DFT results

compound & space group & theory & result \\
\hline
Nb$_{2}$PtNi & P4/mmm, #123 & LDA & V/N 15 Å3/atom \\
ScTiV$_{2}$P$_{2}$ & I4mm, #107 & r2SCAN+SOC & density of states within about 0.2 eV of the Fermi energy 0.369 states/eV per atom \\